r2SCAN predicts that LuNiC2 (Amm2) has a density of 9.37 g/cm³, an E_compound − E_competing phases of -43 meV/atom, a crystal binding energy relative to isolated atoms of 6.47 eV atom⁻¹ and a DOS at E_F of 0.22 per eV per atom.

r²SCAN+rVV10 predicts that RbLiTeO4 (P2_1/m) has a density of 4.53 g/cm³, an E_compound − E_competing phases of 31 meV/atom and a crystal binding energy relative to isolated atoms of 3.96 eV atom⁻¹.

r2SCAN gives Lu2PbC (P6_3/mmc) a density of 11.25 g/cm³, a crystal binding energy relative to isolated atoms of 5.46 eV atom⁻¹ and a DOS at E_F of 0.39 per eV per atom.

r2SCAN predicts that YNi3Cu2 (P6/mmm) has a density of 7.95 g/cm³, an E_compound − E_competing phases of 6 meV/atom, a crystal binding energy relative to isolated atoms of 4.56 eV atom⁻¹ and a DOS at E_F of 0.65 per eV per atom.